* Ti₇C₆N [R-3], (3-2-12) surface plane, slab: large: r²SCAN adsorption energy of OH by r2SCAN 0.05 eV
* SiAs2O5 [P21]: HSEsol net moment 0.00 μB per atom
* La₂Se₃ [I-42d]: r2SCAN+rVV10 bulk modulus 61 GPa
* Ni₅PdAl₂ [P4/mmm], neutral Al vacancy (VAl): r²SCAN change of the net moment by a vacancy 1.41 μB
* Rb₂HfO₂F₂ [I4/mmm]: r²SCAN electronic permittivity by r2SCAN 2.85
* Ti₄Co₉Al₃ [Pm-3m], H interstitial (Hᵢ): r²SCAN binding energy of one added H atom -0.01 eV, volume that one added H atom takes up 0.3 Å³, change of the cell's net moment with one H atom added -2.56 μB, net moment lost on adding one H atom 2.56 μB
* Li₂AgI₃ [Cmc2₁]: r2SCAN+rVV10 net moment 0.00 μB per atom
* Mg6ZnAlSbTe7 [Pma2]: r2SCAN+rVV10 net moment 0.00 μB per atom
* BaSrC₃ [C2/m], (001) surface plane: the study of adsorption in HSE06+D4 (starting from r2SCAN's structures) adsorption energy of O by HSE06+D4 0.09 eV, adsorption energy of S by HSE06+D4 -1.81 eV, adsorption energy of O less that of S by HSE06+D4 1.91 eV
* NaSr₂Ir₆B₆ [Fddd], neutral Sr vacancy (VSr): r²SCAN change of the net moment by a vacancy 0.00 μB
* Al₃AsS₃ [Pc]: HSE06 complexity factor of the holes in HSE06 2.4, hole mass in HSE06, in the lightest direction 1.42 mₑ, hole mass in HSE06, in the heaviest direction 9.03 mₑ, least vertical distance from the holes' band to the next, near its edge, in HSE06 0.10 eV, assured complexity factor of the holes in HSE06 1.1, assured density-of-states mass of the holes in HSE06 2.59 mₑ
* HfTa₃ [Fm-3m]: r2SCAN+rVV10 bulk modulus 175 GPa
* MgGaIO₆ [P4₂nm]: HSE06 calculated band gap 3.05 eV
* MoBO3 [R-3c], (10-14) surface: r2SCAN+U ionization potential 5.61 eV
* Rb4LiSc2CuP4 [I222]: r2SCAN+rVV10 energy of formation -0.82 eV per atom
* BiIn₃Se₆ [C2/m]: r2SCAN+rVV10 calculated least direct gap 1.34 eV
* Pt₃Ga₂Si₄ [Imm2]: r²SCAN shear modulus 34 GPa, Young's modulus 94 GPa
* ScRhZrRuTe₂ [R3m]: r²SCAN volume 20.7 Å³ per atom
* Sm₄Re₃Al₅ [C222₁]: r²SCAN bulk modulus 106 GPa
* BaCHF₂ [P-1]: r2SCAN+rVV10 density 4.35 g/cm³, energy above competing phases 38 meV/atom, cohesive energy 5.37 eV/atom
* Li₂Zr₅N₇ [I4/mmm]: PBEsol volume 11.4 Å³ per atom
* ordered Hg₀.₅Cd₀.₅S [P3m1]: HSE06 calculated band gap 1.18 eV
* IrS₂ [P-3m1], (0001) surface plane: optB86b-vdW surface energy 0.29 J/m²
* CuMgWMoO8 [P-1]: r²SCAN density 6.27 g/cm³, energy above competing phases 14 meV/atom, cohesive energy 5.63 eV/atom
* YSc2SbO7 [Cmcm], interstitial Cl: the study of a defect (r2SCAN, against HSE06's band edges) defect's formation energy in mid-gap, under the growth that favours it 5.94 eV, mid-gap cost of interstitial Cl from its element 4.74 eV
* LiCaLaWO₆ [P2₁]: r²SCAN bulk modulus 110 GPa
* Ga2S3 [C2/m]: DD-RSH-CAM with spin-orbit coupling calculated excess of the least direct gap over the band gap by DD-RSH-CAM 0.03 eV
* famatinite-type In₀.₇₅Ga₀.₂₅As: HSE06+D3 volume 25.9 Å³ per atom
* GaAl3Sb3As [Pmn21]: HSE06 with spin-orbit coupling calculated band gap 1.21 eV
* Cs₃KAu₂Br₂ [P4/mmm], Ca-on-K substitution (CaK): the study of a defect (r2SCAN+rVV10, against HSE06's band edges) defect's formation energy in mid-gap, under the growth that favours it 0.10 eV
* ordered AlSb₀.₅As₀.₅ [Pmn2₁], (130) surface plane: r²SCAN surface energy 0.61 J/m²
* BeAl₂Si₂C₄ [P6₃/mmc]: HSE06 volume 10.1 Å³ per atom